Sc3ZrO [Cm], (201) surface by DFT-r2SCAN -> surface energy σ 1.46 J m⁻²
CaGe7P10 [P1] by DFT-r2SCAN -> maximum longitudinal piezoelectric stress coefficient 0.93 C/m2, maximum longitudinal piezoelectric strain coefficient 22.4 pC/N, piezoelectric voltage coefficient g_33 along the direction of its maximum 126.8 mV m/N, hydrostatic piezoelectric strain constant 11.2 pC/N, largest squared coupling factor of the longitudinal thickness mode 6.8 %, highest e31,f of a substrate-clamped film 0.84 C/m2
Cd4BeTe5 [I-4] by G0W0 from r²SCAN (with r²SCAN's spin-orbit coupling added) -> calculated E_g^dir (G0W0+SOC) 1.90 eV, calculated minimum direct gap minus fundamental gap from G0W0 with spin-orbit coupling 0.00 eV
Ba3H5I [P-6m2] by r²SCAN+rVV10 -> cell volume per atom 21.0 A^3/atom